crystal	functional	remark	inverse interface capacitance with frozen ions [m²/F]	added equivalent oxide thickness with frozen ions [Å]
hexagonal Co(10-10) with a tetragonal ZrO2(001) overlayer	r2SCAN+rVV10	an idealized interface; this method failed its lab check	-0.3	-0.1
rutile RuO2(100) with a fluorite CaF2(110) overlayer	r2SCAN+rVV10	an idealized interface; this method failed its lab check	8.0	2.8
δ-NbN(100) with a tetragonal HfO2(001) (distorted by relaxation) overlayer	r2SCAN+rVV10	an idealized interface; this method failed its lab check	1.1	0.4
P42/nmc ZrO2(101) on P-6m2 WN(0001)	r2SCAN+rVV10	an idealized interface; this method failed its lab check	-1.3	-0.5
fcc Pt(110) with a cubic Y2O3(110) overlayer	r2SCAN+rVV10	an idealized interface; this method failed its lab check	-1.0	-0.3
fcc Ag(100) with an orthorhombic PbZrO3(001) (distorted by relaxation) overlayer	r2SCAN+rVV10	an idealized interface; this method failed its lab check	0.4	0.1
rutile IrO2(101) with a TiO2(101) [P4_2/mnm] overlayer	r2SCAN+rVV10	an idealized interface; this method failed its lab check	0.7	0.2
fcc Al(110) with a hexagonal Si3N4(10-10) overlayer, which rearranged	r2SCAN+rVV10	an idealized interface; this method failed its lab check	0.5	0.2
Fm-3m HfO2(110), distorted by relaxation, on P63/mmc Ti(0001)	r2SCAN+rVV10	an idealized interface; this method failed its lab check	-2.1	-0.7
tetragonal WSi2(001) with a tetragonal ZrO2(001) overlayer	r2SCAN+rVV10	carriers leaked into the film; an idealized interface; this method failed its lab check	-1.9	-0.7
cubic TiN(100) with a zircon-type HfSiO4(110) overlayer	r2SCAN+rVV10	an idealized interface; this method failed its lab check	-0.7	-0.3
fcc Cu(100) with a SiO2(001) [I-42d] overlayer	r2SCAN+rVV10	an idealized interface; this method failed its lab check	-3.7	-1.3
I41/amd TiO2(112) on Fm-3m Pt(100)	r2SCAN+rVV10	an idealized interface; this method failed its lab check	0.0	0.0
Pbam PbZrO3(001), distorted by relaxation, on Pm-3m FeCo(110)	r2SCAN+rVV10	an idealized interface; this method failed its lab check	-0.6	-0.2
fcc Cu(100) with a triclinic HfZrO4(001) overlayer	r2SCAN+rVV10	an idealized interface; this method failed its lab check	-0.2	-0.1
P63/m Si3N4(10-10) on P63/mmc Ti(0001), which rearranged	r2SCAN+rVV10	an idealized interface; this method failed its lab check	-1.7	-0.6
fcc Ag(100) with a tetragonal MgF2(100) overlayer	r2SCAN+rVV10	an idealized interface; this method failed its lab check	4.4	1.5
cubic VN(100) with a tetragonal LaOCl(001) overlayer	r2SCAN+rVV10	an idealized interface; this method failed its lab check	2.0	0.7
cubic Ir(111) with a cubic ZrO2(111) (distorted by relaxation) overlayer	r2SCAN+rVV10	an idealized interface; this method failed its lab check	-0.1	0.0
orthorhombic SrRuO3(010) with a cubic SrTiO3(100) (distorted by relaxation) overlayer	r2SCAN+rVV10	an idealized interface; this method failed its lab check	-0.1	0.0
F-43m BN(110) on Fm-3m CoSi2(110)	r2SCAN+rVV10	an idealized interface; this method failed its lab check	-1.4	-0.5
fcc Ni(100) with a rhombohedral LiTaO3(11-20) overlayer	r2SCAN+rVV10	an idealized interface; this method failed its lab check	-1.3	-0.5
fcc Cu(100) with a tetragonal ZrO2(001) overlayer	r2SCAN+rVV10	an idealized interface; this method failed its lab check	-0.2	-0.1
cubic CoSi2(110) with a ferroelectric orthorhombic ZrO2(110) overlayer	r2SCAN+rVV10	an idealized interface; this method failed its lab check	0.8	0.3
P42/nmc ZrO2(101) on Fm-3m Rh(111)	r2SCAN+rVV10	an idealized interface; this method failed its lab check	-0.4	-0.1
fcc Cu(111) with a rock-salt MgO(100) overlayer	r2SCAN+rVV10	an idealized interface; this method failed its lab check	-1.5	-0.5
R-3m YOF(01-12) on Im-3m W(111)	r2SCAN+rVV10	an idealized interface; this method failed its lab check	-0.5	-0.2
fcc Al(111) with a trigonal GeO2(10-10) overlayer	r2SCAN+rVV10	an idealized interface; this method failed its lab check	-1.5	-0.5
tetragonal MoO2(101) with an orthorhombic AlGaN2(100) overlayer	r2SCAN+rVV10	an idealized interface; this method failed its lab check	0.4	0.2
fcc Pt(111) with a trigonal Ca(OH)2(0001) overlayer, which rearranged	r2SCAN+rVV10	an idealized interface; this method failed its lab check	-1.0	-0.3
Si(001) with an epitaxial BaO overlayer, with 4 added O atoms	r2SCAN+rVV10	an idealized interface; not checked against measurements	8.1	2.8
bcc Ta(110) with an orthorhombic SrHfO3(001) overlayer	r2SCAN+rVV10	an idealized interface; this method failed its lab check	-2.0	-0.7